According to r2SCAN, an O atom (bonded to 1 In and 3 Zn; 2.63 Å from the defect) at interstitial H (charge -1; as H on metal; nearest metals In at 1.9 Å, Zn at 2.1 Å, Ga at 2.1 Å, Zn at 2.3 Å and In at 3.1 Å) in a-InGaZnO4 (remark: such values missed their lab check; a learned potential made the glass; usually not the lowest form at this charge) has a ¹⁷O NMR quadrupolar coupling parameter C_Q of -2.39 MHz and a quadrupole asymmetry parameter η of 0.76.
At the r²SCAN+rVV10 level, the reaction WF6 → WF5* + F* at a full inhibitor layer of acetic acid (bound by AcOH + OH* → C2H3O2* + H2O; 5.4 per nm²), less one molecule per cell, on amorphous Al2O3 surface with an OH density of 7.2 nm⁻² (1.11 nm² supercell) (remark: not checked against measurements; a higher saddle may lie on the way; a surface atom is drawn up, over an unknown barrier; one patch of a glass that a learned potential made; the reference layer relaxed to a lower form; the slab has a lower form; the top may be a constrained point on the way into the layer) shows an ETS − E(separated reactants) of 1.94 eV and a shift of the transition-state energy by the inhibitor, inhibited less uninhibited surface, each at its best site of 3.40 eV.
At the LDA level, a 180°-twisted heterobilayer of HfSe2 atop ZrSe2 sliding from the stacking sequence AbC AcB to AbC BaC (stacking order: bottom → top, anions: uppercase, in-plane lattices: strained to match) (remark: not checked against measurements; rough, as the gap is nearly or fully closed) shows a change in the potential step ΔV = V(vacuum above) − V(vacuum below) of -233.2 mV, a switchable P_2D (half the absolute change in vertical dipole per area) of 1.032 pC/m, a sliding barrier (out of AbC AcB stacking) of 14.29 meV per unit cell, a sliding barrier per area (out of AbC AcB stacking) of 1.211 meV/Å², a sliding barrier (out of AbC BaC stacking) of 10.15 meV per unit cell and a peak interlayer shear stress (out of AbC AcB stacking) of 274 MPa.
According to DD-r²SCAN, aluminum-site yttrium complexed with a vacant aluminum site in AlN (aluminum nitride) (net magnetization 2 μB (q = +1), 3 μB (q = 0), metastable geometry for q = 0) (remark: the same atoms are lower as another defect) has a mass-weighted structural difference ΔQ = (Σ mi ΔR_i²)^½ between charge states +1 and 0 of 2.16 amu^½ Å and a peak atomic displacement for the +1/0 charge-state pair of 0.22 Å.
According to binary-encounter-Bethe (BEB) theory on Hartree-Fock orbitals with an ωB97M-V threshold, gaseous ZnEt(OH) (name: ethyl(hydroxo)zinc) (remark: not checked against measurements) has an ionization rate constant Kiz for Maxwellian electrons at Te = 2 eV of 1.8e-16 m³/s, an ionization rate constant Kiz for Maxwellian electrons at Te = 3 eV of 1.6e-15 m³/s, an ionization rate constant Kiz for Maxwellian electrons at Te = 5 eV of 1.1e-14 m³/s and an ionization rate constant Kiz for Maxwellian electrons at Te = 10 eV of 6.2e-14 m³/s.
At the r²SCAN with HSE06 band edges level, interstitial manganese in Si (silicon) (remark: a lower state may be missing; less sure for a partly filled d or f shell) shows a (+/0) CTL above the VBM of 0.76 eV and a (+/0) CTL below the CBM of 0.38 eV. Experimentally, Si (Fd-3m) has a defect level above the valence band of 0.75 eV (for Mn, donor (0/+), interstitial) and a defect level below the conduction band of 0.46 eV (for Mn, donor, 0/+, interstitial, ionization enthalpy).
At the rev-vdW-DF2 level, the reaction acac* + HCOOH* → Hacac* + HCOO* on Mo(110) (Hacac: acetylacetone (enol), acac: acetylacetonate) (remark: this method missed its lab check) shows an activation energy relative to the separately adsorbed reactants of 0.46 eV.
According to HSE06, F_O in amorphous In-Ga-Zn-O (In:Ga:Zn = 5:1:6) (O site, host d(O–Zn) = 1.94, 1.97, 2.03 Å and d(O–In) = 2.10 Å, EF = E_CBM, μ = ½E(F2) and ½E(O2)) (remark: a learned potential made the glass; not checked against measurements; one site in one model) has a charged-state formation energy (q = +1) of -1.54 eV.
At the r²SCAN ΔSCF on r²SCAN+rVV10 geometries level, an S atom (bonded to H and C, and to Ni of the surface) of intact adsorbed EtSH on bare NiSi (010) substrate (Pnma axes, b < a, c) (adsorption density 0.89 nm⁻²) (remark: its lab check passed, but had no case like this; the thin slab distorts; the surface is metastable, as it has a lower form; at best metastable, as a reacted form is lower) shows a S 2p3/2 binding energy (referenced to the Fermi level, calibrated to one measured line) of 163.74 eV.
According to a collision-limit estimate on CCSD(T)//PBE0-D3(BJ), the gas-phase reaction AlH2(NEt2) → AlH2 + NEt2 (remark: not checked against measurements) has an upper limit of log10 k∞ (k∞ in s⁻¹) at 200 °C of -24.8, an upper limit of log10 k∞ (k∞ in s⁻¹) at 300 °C of -17.2 and an upper limit of log10 k∞ (k∞ in s⁻¹) at 400 °C of -11.9.
According to r²SCAN+rVV10, a free-standing (110) film of 6 cation layers cut from tetragonal (P42/nmc) Hf0.5Zr0.5O2 (indexed on a 3.6 × 3.6 × 5.2 Å cell, Hf and Zr in alternate planes, at +3% biaxial strain, bare, held to its symmetry) (remark: not checked against measurements; keeps its phase only while its symmetry is held) has a surface stress along the 5.21 Å cell edge (tensile positive) of 3.45 N/m, a tension-positive surface stress at right angles to the cell's 5.21 Å side of 6.67 N/m and a magnitude of the surface shear stress along the 5.21 Å cell edge of 0.01 N/m.
At the r²SCAN on r²SCAN+rVV10 geometries level, the reaction Si-O + H2O → Si-OH + H-O of one molecule with one Si-O bond in Y2Si2O7 (amorphous) (attack on the Si of one SiO4 unit, at a 1.7 Å bond selected for a low-lying product, leaving O shared by 2 Si and 1 Y at 128° and 139° to that bond) (remark: the same calculation in r2SCAN+rVV10 missed its lab check on reaction energies; a learned potential made the glass; other bonds change too; the search is unsure in glasses with a metal) shows a product-state energy with the free molecule plus empty glass as the zero of energy (negative = more stable) of -0.81 eV.
According to HSE06, Sr2Pd [Pnma] (r2SCAN structure, axes b < a < c) has an areal ballistic conductance for transport normal to the (001) plane of 0.210 ×10¹⁵ S/m², an areal ballistic conductance for transport normal to the (100) plane of 0.188 ×10¹⁵ S/m², an areal ballistic conductance for transport normal to the (010) plane of 0.181 ×10¹⁵ S/m², an areal ballistic conductance for transport normal to the (110) plane of 0.191 ×10¹⁵ S/m², an areal ballistic conductance for transport normal to the (101) plane of 0.199 ×10¹⁵ S/m² and an areal ballistic conductance for transport normal to the (011) plane of 0.194 ×10¹⁵ S/m².
At the transition-state theory on ωB97M-V//r²SCAN+rVV10 level, the reaction H* + H* → H2(g) (recombinative desorption) at the two atoms of one dimer (Si-H and Si-H) on strained Si0.75Ge0.25(001)-(2×1):H, lattice-matched in plane to Si (strain −1.0%) (2.36 nm² surface cell) (remark: r2SCAN+rVV10 missed its lab check on barriers; one random arrangement of the alloy) shows a log10(k/s⁻¹) at 400 °C of -7.9, a log10(k/s⁻¹) at 600 °C of -3.0, a log10(k/s⁻¹) at 800 °C of 0.1 and a log10(k/s⁻¹) at 1000 °C of 2.2.
According to a collision-limit estimate on ωB97M-V//PBE0-D3(BJ), the gas-phase reaction [ZnMe(OtBu)]2 → 2 ZnMe(OtBu) (remark: not checked against measurements) has an upper limit of log10 k∞ (k∞ in s⁻¹) at 200 °C of 1.8, an upper limit of log10 k∞ (k∞ in s⁻¹) at 300 °C of 4.9 and an upper limit of log10 k∞ (k∞ in s⁻¹) at 400 °C of 7.1.
According to LAK, TiOsSi [Ima2] (r2SCAN structure, axes c < a < b) has an areal ballistic conductance for transport normal to the (001) plane of 0.135 ×10¹⁵ S/m², an areal ballistic conductance for transport normal to the (100) plane of 0.260 ×10¹⁵ S/m², an areal ballistic conductance for transport normal to the (010) plane of 0.122 ×10¹⁵ S/m², an areal ballistic conductance for transport normal to the (110) plane of 0.244 ×10¹⁵ S/m², an areal ballistic conductance for transport normal to the (101) plane of 0.210 ×10¹⁵ S/m² and an areal ballistic conductance for transport normal to the (011) plane of 0.141 ×10¹⁵ S/m².